Calculated properties

EuGa2O7B2 [C2, #5]; DFT (r2SCAN); states at the Fermi level per eV per atom of its element (Eu 5d): 0.003; states at the Fermi level per eV per atom of its element (Eu 4f): 1.21; states at the Fermi level per eV per atom of its element (Ga 4s): 0.002; states at the Fermi level per eV per atom of its element (Ga 4p): 0.001; states at the Fermi level per eV per atom of its element (B 2p): 0.001; states at the Fermi level per eV per atom of its element (O 2p): 0.001
hexagonal zirconium monophosphide; DFT (r2SCAN); states at the Fermi level per eV per atom of its element (Zr 4d): 0.53; states at the Fermi level per eV per atom of its element (P 3p): 0.051
AgSr2 [C2/m, #12]; DFT (r2SCAN); states at the Fermi level per eV per atom of its element (Sr 4d): 0.81; states at the Fermi level per eV per atom of its element (Ag 4d): 0.026
Cr3Se2S2 [C2/m]; DFT (r2SCAN); states at the Fermi level per eV per atom of its element (Cr 3d): 0.39; states at the Fermi level per eV per atom of its element (Se 4p): 0.14; states at the Fermi level per eV per atom of its element (S 3p): 0.15
RhY2Sb [Amm2, #38]; DFT (r2SCAN); states at the Fermi level per eV per atom of its element (Y 4d): 0.24; states at the Fermi level per eV per atom of its element (Rh 4d): 0.25; states at the Fermi level per eV per atom of its element (Sb 5s): 0.010; states at the Fermi level per eV per atom of its element (Sb 5p): 0.21
NiCoCr [Imm2, #44]; DFT (r2SCAN); states at the Fermi level per eV per atom of its element (Cr 3d): 0.66; states at the Fermi level per eV per atom of its element (Co 3d): 0.77; states at the Fermi level per eV per atom of its element (Ni 3d): 0.74
Cr4BeCuS8 [F-43m, #216]; DFT (r2SCAN); states at the Fermi level per eV per atom of its element (Cu 3d): 0.75; states at the Fermi level per eV per atom of its element (Cr 3d): 0.40; states at the Fermi level per eV per atom of its element (S 3p): 0.46
YZrAs [P4/nmm]; DFT (r2SCAN); states at the Fermi level per eV per atom of its element (Y 4d): 0.77; states at the Fermi level per eV per atom of its element (Zr 4d): 0.67; states at the Fermi level per eV per atom of its element (As 4s): 0.006; states at the Fermi level per eV per atom of its element (As 4p): 0.038
ZnPt3Ca2Ge4 [P-4m2, #115]; DFT (r2SCAN); states at the Fermi level per eV per atom of its element (Ca 3d): 0.32; states at the Fermi level per eV per atom of its element (Pt 5d): 0.30; states at the Fermi level per eV per atom of its element (Zn 3d): 0.017; states at the Fermi level per eV per atom of its element (Ge 4s): 0.059; states at the Fermi level per eV per atom of its element (Ge 4p): 0.43
PtRh2ScB [P4/mmm, #123]; DFT (r2SCAN); states at the Fermi level per eV per atom of its element (Sc 3d): 0.003; states at the Fermi level per eV per atom of its element (Rh 4d): 0.073; states at the Fermi level per eV per atom of its element (Pt 5d): 0.020; states at the Fermi level per eV per atom of its element (B 2p): 0.012
Pt4Nd3 [R-3, #148]; DFT (r2SCAN); states at the Fermi level per eV per atom of its element (Nd 5d): 0.56; states at the Fermi level per eV per atom of its element (Pt 5d): 0.11
Ga7Pt4Sr3 [C2/m, #12]; DFT (r2SCAN); states at the Fermi level per eV per atom of its element (Sr 4d): 0.30; states at the Fermi level per eV per atom of its element (Pt 5d): 0.20; states at the Fermi level per eV per atom of its element (Ga 4s): 0.049; states at the Fermi level per eV per atom of its element (Ga 4p): 0.34
RuTiSr2O6 [I4/m, #87]; DFT (r2SCAN); states at the Fermi level per eV per atom of its element (Sr 4d): 0.022; states at the Fermi level per eV per atom of its element (Ti 3d): 0.17; states at the Fermi level per eV per atom of its element (Ru 4d): 1.23; states at the Fermi level per eV per atom of its element (O 2p): 0.086
ZrY3O [Pm-3m, #221]; DFT (r2SCAN); states at the Fermi level per eV per atom of its element (Y 4d): 0.77; states at the Fermi level per eV per atom of its element (Zr 4d): 0.95; states at the Fermi level per eV per atom of its element (O 2p): 0.026
Bi2CrTi8 [Immm, #71]; DFT (r2SCAN); states at the Fermi level per eV per atom of its element (Ti 3d): 0.77; states at the Fermi level per eV per atom of its element (Cr 3d): 0.39; states at the Fermi level per eV per atom of its element (Bi 6s): 0.006; states at the Fermi level per eV per atom of its element (Bi 6p): 0.088
Sc3La2Si4 [Pnma, #62]; DFT (r2SCAN); states at the Fermi level per eV per atom of its element (La 5d): 0.96; states at the Fermi level per eV per atom of its element (La 4f): 0.087; states at the Fermi level per eV per atom of its element (Sc 3d): 1.18; states at the Fermi level per eV per atom of its element (Si 3p): 0.21
In2Mg3Sc3 [Amm2, #38]; DFT (r2SCAN); states at the Fermi level per eV per atom of its element (Sc 3d): 0.78; states at the Fermi level per eV per atom of its element (In 5s): 0.013; states at the Fermi level per eV per atom of its element (In 5p): 0.26
Cr5Rh6Sn [Immm]; DFT (r2SCAN); states at the Fermi level per eV per atom of its element (Cr 3d): 0.79; states at the Fermi level per eV per atom of its element (Rh 4d): 0.63; states at the Fermi level per eV per atom of its element (Sn 5s): 0.066; states at the Fermi level per eV per atom of its element (Sn 5p): 0.30
YMg6Ag6 [Immm]; DFT (r2SCAN); states at the Fermi level per eV per atom of its element (Y 4d): 1.71; states at the Fermi level per eV per atom of its element (Ag 4d): 0.039
Rh4La8Ca [C2/m, #12]; DFT (r2SCAN); states at the Fermi level per eV per atom of its element (Ca 3d): 0.61; states at the Fermi level per eV per atom of its element (La 5d): 0.84; states at the Fermi level per eV per atom of its element (La 4f): 0.078; states at the Fermi level per eV per atom of its element (Rh 4d): 0.12
Ta4Zr3 [I4/mmm, #139]; DFT (r2SCAN); states at the Fermi level per eV per atom of its element (Zr 4d): 1.07; states at the Fermi level per eV per atom of its element (Ta 5d): 0.89
PdY3Si3 [Imm2, #44]; DFT (r2SCAN); states at the Fermi level per eV per atom of its element (Y 4d): 0.94; states at the Fermi level per eV per atom of its element (Pd 4d): 0.20; states at the Fermi level per eV per atom of its element (Si 3p): 0.26
Zn6PdLa [P4/mmm, #123]; DFT (r2SCAN); states at the Fermi level per eV per atom of its element (La 5d): 1.40; states at the Fermi level per eV per atom of its element (La 4f): 0.094; states at the Fermi level per eV per atom of its element (Pd 4d): 0.11; states at the Fermi level per eV per atom of its element (Zn 3d): 0.009
PtSc6P2Se3 [C2/m, #12]; DFT (r2SCAN); states at the Fermi level per eV per atom of its element (Sc 3d): 0.80; states at the Fermi level per eV per atom of its element (Pt 5d): 0.10; states at the Fermi level per eV per atom of its element (P 3p): 0.055; states at the Fermi level per eV per atom of its element (Se 4p): 0.075
Ir2P [Fm-3m]; DFT (r2SCAN); states at the Fermi level per eV per atom of its element (Ir 5d): 0.26; states at the Fermi level per eV per atom of its element (P 3p): 0.10
Mn2TiZr [P4/mmm, #123]; DFT (r2SCAN); states at the Fermi level per eV per atom of its element (Zr 4d): 0.97; states at the Fermi level per eV per atom of its element (Ti 3d): 1.16; states at the Fermi level per eV per atom of its element (Mn 3d): 0.78
Fe6Ta5Hf2 [R-3m, #166]; DFT (r2SCAN); states at the Fermi level per eV per atom of its element (Hf 5d): 0.55; states at the Fermi level per eV per atom of its element (Ta 5d): 0.76; states at the Fermi level per eV per atom of its element (Fe 3d): 0.64
Ni8Bi8SI [P4]; DFT (r2SCAN); states at the Fermi level per eV per atom of its element (Ni 3d): 0.69; states at the Fermi level per eV per atom of its element (Bi 6s): 0.016; states at the Fermi level per eV per atom of its element (Bi 6p): 0.32; states at the Fermi level per eV per atom of its element (S 3p): 0.55; states at the Fermi level per eV per atom of its element (I 5p): 0.22
Hf3Pd7 [C2/m]; DFT (r2SCAN); states at the Fermi level per eV per atom of its element (Hf 5d): 0.87; states at the Fermi level per eV per atom of its element (Pd 4d): 0.19
AlYLaSi [Amm2, #38]; DFT (r2SCAN); states at the Fermi level per eV per atom of its element (La 5d): 0.72; states at the Fermi level per eV per atom of its element (La 4f): 0.057; states at the Fermi level per eV per atom of its element (Y 4d): 0.76; states at the Fermi level per eV per atom of its element (Al 3p): 0.24; states at the Fermi level per eV per atom of its element (Si 3p): 0.11
Bi2Ag4Sr [R-3m, #166]; DFT (r2SCAN); states at the Fermi level per eV per atom of its element (Sr 4d): 0.26; states at the Fermi level per eV per atom of its element (Ag 4d): 0.017; states at the Fermi level per eV per atom of its element (Bi 6s): 0.007; states at the Fermi level per eV per atom of its element (Bi 6p): 0.18
IrPd2Al3 [P4/mmm]; DFT (r2SCAN); states at the Fermi level per eV per atom of its element (Ir 5d): 0.22; states at the Fermi level per eV per atom of its element (Pd 4d): 0.18; states at the Fermi level per eV per atom of its element (Al 3p): 0.20